According to r²SCAN+rVV10, Ac4N2Se2S in C2/m has a nearest neighbours (Ac–N) of 2.31 Å, a nearest neighbours (Ac–S) of 2.98 Å and a nearest neighbours (Ac–Se) of 3.31 Å.
According to DFT (r2SCAN), NiRu3Rh2 in P-1 has a nearest neighbours (Ru–Ru) of 2.59 Å, a nearest neighbours (Rh–Rh) of 2.61 Å, a nearest neighbours (Ni–Rh) of 2.62 Å and a nearest neighbours (Ni–Ru) of 2.62 Å.
According to r²SCAN+rVV10, C24H24Cl2CuN8O10 in P-1 has a nearest neighbours (O–H) of 0.97 Å, a nearest neighbours (C–H) of 1.07 Å, a nearest neighbours (C–N) of 1.33 Å, a nearest neighbours (O–Cl) of 1.44 Å and a nearest neighbours (Cu–N) of 1.98 Å.
According to DFT (r2SCAN), ZrPd4Au7 in P-1 has a nearest neighbours (Zr–Pd) of 2.80 Å, a nearest neighbours (Pd–Au) of 2.81 Å and a nearest neighbours (Au–Au) of 2.83 Å.
At the DFT (r2SCAN) level, La3Ag2Sn4 in C2/m shows a nearest neighbours (Ag–Sn) of 2.77 Å, a nearest neighbours (La–Ag) of 3.27 Å and a nearest neighbours (La–Sn) of 3.30 Å.
At the r²SCAN+rVV10 level, SrSb in P6_3/mmc shows a nearest neighbours (Sb–Sb) of 3.26 Å and a nearest neighbours (Sr–Sb) of 3.37 Å.
According to DFT (r2SCAN), Sc2Pd3Sn2 in R3m has a nearest neighbours (Sc–Pd) of 2.71 Å and a nearest neighbours (Pd–Sn) of 2.76 Å.
According to r²SCAN+rVV10, Ir2Te2BrCl in Pmm2 has a nearest neighbours (Ir–Cl) of 2.50 Å, a nearest neighbours (Ir–Te) of 2.57 Å and a nearest neighbours (Ir–Br) of 2.58 Å.
According to r²SCAN+rVV10, YBi3Se6 in P21/m has a nearest neighbours (Bi–Se) of 2.76 Å and a nearest neighbours (Y–Se) of 2.92 Å.
At the r²SCAN+rVV10 level, NiVSe4 in P2/m shows a nearest neighbours (Ni–Se) of 2.39 Å and a nearest neighbours (V–Se) of 2.48 Å.
At the DFT (r2SCAN) level, Hf3Rh4Zn in R-3m shows a nearest neighbours (Hf–Rh) of 2.70 Å and a nearest neighbours (Rh–Zn) of 2.79 Å.
According to DFT (r2SCAN), TaMn2Pt in P4/mmm has a nearest neighbours (Mn–Pt) of 2.70 Å and a nearest neighbours (Ta–Mn) of 2.70 Å.
According to DFT (r2SCAN), KIrV2O8 in C2/m has a nearest neighbours (V–O) of 1.61 Å, a nearest neighbours (Ir–O) of 1.92 Å and a nearest neighbours (K–O) of 2.81 Å.
At the DFT (r2SCAN) level, CaZnGe2O6 in C2/c shows a nearest neighbours (Ge–O) of 1.73 Å, a nearest neighbours (Zn–O) of 1.90 Å and a nearest neighbours (Ca–O) of 2.31 Å.
At the r²SCAN+rVV10 level, C7H6O4N3S2Cl in P1 shows a nearest neighbours (H–N) of 1.02 Å, a nearest neighbours (C–H) of 1.08 Å, a nearest neighbours (C–N) of 1.30 Å, a nearest neighbours (C–C) of 1.38 Å, a nearest neighbours (O–S) of 1.44 Å and a nearest neighbours (C–Cl) of 1.72 Å.
According to r²SCAN+rVV10, Pd(AsF6)Br in P1 has a nearest neighbours (As–F) of 1.70 Å, a nearest neighbours (Pd–F) of 2.08 Å and a nearest neighbours (Pd–Br) of 2.43 Å.